| Compound | Functional | Remark | Formation energy (against CH4(g) and H2(g)) [eV] |
|---|---|---|---|
| CCHCHCHCCC on the (110) surface of molybdenum | rev-vdW-DF2 | this method missed its lab check | 5.91 |